Relaxed structures from a DFT study of Bi on Ge's site next to Si on Ge's site in Ge (Fd-3m); at the measured lattice

They can include metastable forms, forms that only their symmetry keeps from distorting, and reference structures, such as a clean host or a free molecule. Many lattices were held, and may come from another functional. Learned potentials proposed many of the starting structures, and made any amorphous part.

A supercell with the defect (1 Bi, 214 Ge and 1 Si atoms, charge +1), relaxed in r2SCAN:
216
Lattice="-16.9712 0.0001 0 -0.0001 16.9732 0 0 0 -16.9735" pbc="T T T"
Ge -16.262 0.713 -16.262
Ge -10.6 0.714 -16.262
Ge -4.955 0.709 -16.264
Ge -13.438 3.537 -16.264
Ge -7.783 3.531 -16.261
Ge -2.127 3.53 -16.261
Ge -4.97 6.345 -16.257
Ge -16.279 6.357 -16.266
Ge -10.605 6.361 -16.264
Ge -13.42 9.195 -16.268
Ge -7.785 9.188 -16.261
Ge -10.602 12.025 -16.262
Ge -4.959 12.008 -16.267
Ge -7.778 14.849 -16.264
Ge -13.415 14.873 -16.261
Ge -2.121 14.867 -16.267
Si -2.251 9.065 -16.138
Ge -16.132 12.155 -16.133
Ge -12.021 2.125 -14.85
Ge -9.19 16.267 -14.851
Ge -6.366 2.121 -14.849
Ge -0.707 2.122 -14.849
Ge -9.193 4.949 -14.849
Ge -3.54 4.942 -14.847
Ge -14.852 4.953 -14.848
Ge -12.016 7.776 -14.848
Ge -6.373 7.775 -14.847
Ge -0.722 7.763 -14.835
Ge -14.809 10.592 -14.81
Ge -9.192 10.608 -14.849
Ge -3.553 10.594 -14.835
Ge -12.013 13.44 -14.85
Ge -6.362 13.435 -14.848
Ge -0.723 13.478 -14.81
Ge -14.847 16.274 -14.85
Ge -3.54 16.272 -14.848
Ge -13.433 0.71 -13.433
Ge -7.78 0.706 -13.434
Ge -2.123 0.709 -13.433
Ge -16.265 3.533 -13.434
Ge -10.609 3.535 -13.434
Ge -4.956 3.53 -13.431
Ge -2.13 6.345 -13.418
Ge -13.436 6.363 -13.436
Ge -7.785 6.358 -13.431
Ge -16.279 9.194 -13.429
Ge -10.605 9.192 -13.433
Ge -4.969 9.185 -13.418
Ge -13.412 12.027 -13.412
Ge -7.782 12.021 -13.434
Ge -2.121 12.008 -13.429
Ge -16.26 14.876 -13.412
Ge -10.604 14.854 -13.433
Ge -4.952 14.851 -13.436
Ge -14.847 2.124 -12.022
Ge -9.193 2.122 -12.023
Ge -3.538 2.121 -12.021
Ge -6.366 4.948 -12.021
Ge -0.705 4.94 -12.013
Ge -12.02 4.95 -12.022
Ge -14.852 7.776 -12.025
Ge -9.194 7.777 -12.021
Ge -3.54 7.775 -12.014
Ge -12.007 10.607 -12.01
Ge -6.374 10.61 -12.013
Ge -0.707 10.608 -12.008
Ge -14.846 13.441 -12.016
Ge -9.191 13.44 -12.022
Ge -3.539 13.435 -12.025
Ge -12.019 16.269 -12.023
Ge -6.365 16.267 -12.023
Ge -0.709 16.28 -12.01
Ge -16.263 0.714 -10.601
Ge -10.607 0.707 -10.607
Ge -4.953 0.706 -10.607
Ge -13.435 3.535 -10.608
Ge -7.781 3.533 -10.606
Ge -2.127 3.531 -10.604
Ge -16.266 6.361 -10.606
Ge -10.609 6.362 -10.607
Ge -4.956 6.359 -10.603
Ge -13.438 9.192 -10.61
Ge -7.783 9.188 -10.604
Ge -2.127 9.188 -10.602
Ge -16.262 12.025 -10.602
Ge -10.6 12.024 -10.601
Ge -4.954 12.021 -10.606
Ge -2.124 14.849 -10.61
Ge -13.432 14.855 -10.605
Ge -7.78 14.852 -10.608
Ge -12.019 2.123 -9.195
Ge -6.364 2.122 -9.194
Ge -0.707 2.124 -9.196
Ge -14.847 4.95 -9.196
Ge -3.538 4.949 -9.193
Ge -9.193 4.95 -9.194
Ge -12.021 7.778 -9.197
Ge -6.366 7.777 -9.194
Ge -0.708 7.776 -9.195
Ge -14.846 10.609 -9.195
Ge -9.19 10.608 -9.197
Ge -3.539 10.608 -9.195
Ge -12.017 13.441 -9.195
Ge -6.365 13.44 -9.196
Ge -0.707 13.441 -9.195
Ge -14.846 16.271 -9.196
Ge -9.192 16.268 -9.195
Ge -3.537 16.267 -9.197
Ge -13.434 0.708 -7.78
Ge -7.78 0.707 -7.78
Ge -2.126 0.714 -7.786
Ge -16.263 3.529 -7.786
Ge -10.607 3.535 -7.78
Ge -4.953 3.535 -7.778
Ge -13.433 6.361 -7.782
Ge -7.78 6.362 -7.778
Ge -2.123 6.361 -7.782
Ge -16.262 9.19 -7.785
Ge -10.601 9.189 -7.786
Ge -4.954 9.192 -7.782
Ge -13.432 12.023 -7.783
Ge -7.786 12.024 -7.786
Ge -2.126 12.025 -7.785
Ge -16.264 14.856 -7.784
Ge -10.607 14.853 -7.78
Ge -4.954 14.854 -7.782
Ge -14.846 2.123 -6.369
Ge -9.191 2.123 -6.367
Ge -3.537 2.125 -6.366
Ge -0.709 4.937 -6.379
Ge -12.019 4.95 -6.368
Ge -6.365 4.95 -6.366
Ge -14.847 7.778 -6.373
Ge -9.189 7.778 -6.366
Ge -3.54 7.775 -6.371
Ge -12.008 10.611 -6.379
Ge -6.377 10.607 -6.379
Ge -0.707 10.609 -6.381
Ge -14.843 13.445 -6.374
Ge -9.192 13.441 -6.369
Ge -3.538 13.44 -6.373
Ge -12.018 16.27 -6.369
Ge -6.365 16.269 -6.368
Ge -0.705 16.28 -6.379
Ge -16.264 0.711 -4.954
Ge -10.607 0.708 -4.952
Ge -4.954 0.71 -4.953
Ge -13.432 3.533 -4.954
Ge -7.779 3.535 -4.951
Ge -16.259 6.34 -4.975
Ge -10.604 6.361 -4.953
Ge -13.415 9.188 -4.972
Ge -2.121 9.195 -4.967
Ge -16.265 12.022 -4.969
Ge -10.603 12.022 -4.955
Ge -4.976 12.027 -4.975
Ge -13.433 14.854 -4.953
Ge -7.782 14.855 -4.954
Ge -2.128 14.872 -4.972
Ge -2.124 3.537 -4.948
Ge -4.952 6.363 -4.95
Ge -7.778 9.192 -4.948
Ge -0.723 7.737 -3.577
Ge -14.811 10.629 -3.575
Ge -3.578 10.593 -3.577
Ge -0.687 13.476 -3.575
Ge -12.017 2.123 -3.54
Ge -6.365 2.124 -3.539
Ge -0.706 2.123 -3.54
Ge -14.846 4.943 -3.54
Ge -9.191 4.95 -3.539
Ge -3.539 4.953 -3.534
Ge -12.013 7.777 -3.539
Ge -6.362 7.776 -3.534
Ge -9.191 10.609 -3.54
Ge -12.012 13.445 -3.544
Ge -6.372 13.441 -3.54
Ge -14.842 16.275 -3.544
Ge -9.192 16.271 -3.54
Ge -3.538 16.274 -3.539
Ge -16.132 9.06 -2.254
Ge -2.255 12.154 -2.253
Ge -13.432 0.711 -2.122
Ge -7.786 0.714 -2.123
Ge -2.126 0.713 -2.124
Ge -16.262 3.53 -2.124
Ge -10.6 3.529 -2.123
Ge -4.954 3.533 -2.12
Ge -13.412 6.34 -2.126
Ge -7.781 6.361 -2.12
Ge -2.121 6.356 -2.108
Ge -10.601 9.19 -2.124
Ge -4.959 9.194 -2.108
Ge -13.417 12.022 -2.121
Ge -7.785 12.025 -2.124
Ge -16.265 14.87 -2.121
Ge -10.603 14.855 -2.122
Ge -4.976 14.876 -2.127
Ge -14.846 2.123 -0.708
Ge -9.19 2.124 -0.707
Ge -3.539 2.122 -0.707
Ge -12.007 4.937 -0.705
Ge -6.375 4.94 -0.709
Ge -0.707 4.936 -0.707
Ge -14.809 7.737 -0.691
Ge -9.192 7.777 -0.707
Ge -3.553 7.762 -0.693
Ge -12.005 10.609 -0.708
Ge -6.379 10.608 -0.708
Bi -0.723 10.591 -0.69
Ge -9.192 13.441 -0.708
Ge -14.811 13.476 -0.728
Ge -3.578 13.478 -0.692
Ge -12.008 16.28 -0.71
Ge -6.378 16.28 -0.705
Ge -0.707 16.282 -0.708
